DFT results

formula & symmetry & case & method & remark & result \\
\hline
PtCoTi$_6$ & I4/mmm, no. 139 & -2% biaxial strain in the (001) plane & DFT-PBEsol & - & strain energy 7.348 meV/atom; mean in-plane normal stress in the tension-positive convention -3.712 GPa \\
VHfSe$_2$Te$_2$ & Cm, no. 8 & - & HSE06+D3(BJ) & doubtful & electronic DOS in a window of about ±0.2 eV centered on the Fermi energy 0.282 states/eV per atom \\